RbBaAsS₄ (P2₁/m, #11) by r2SCAN+rVV10 → avg. Bader vol. (Rb) 28.8 Å3, avg. Bader vol. (Ba) 26.4 Å3, avg. Bader vol. (As) 13.9 Å3, avg. Bader vol. (S) 33.4 Å3
Sn₃As₂Te₆ (P-3, #147) by r2SCAN+rVV10 → avg. Bader vol. (Sn) 25.7 Å3, avg. Bader vol. (As) 25.0 Å3, avg. Bader vol. (Te) 39.3 Å3
Sc₃Pt₃Zn₂ (P6₃/mcm, #193) by r²SCAN → avg. Bader vol. (Sc) 11.5 Å3, avg. Bader vol. (Pt) 27.5 Å3, avg. Bader vol. (Zn) 13.0 Å3
YNiTe₂ (P2/m, #10) by r2SCAN+rVV10 → avg. Bader vol. (Y) 16.0 Å3, avg. Bader vol. (Ni) 15.4 Å3, avg. Bader vol. (Te) 35.9 Å3